First-principles data

formula  space group  functional  remark  energy of mixing ΔE_mix (reference states: HfPtSe₂Te₂ and ZrPtSe₂Te₂, both in space group P3̄m1) [meV per atom]
ordered Hf₀.₅Zr₀.₅PtSe₂Te₂  C2/m, No. 12  HSE  doubtful: it includes the strain energy of another functional's geometry  0.306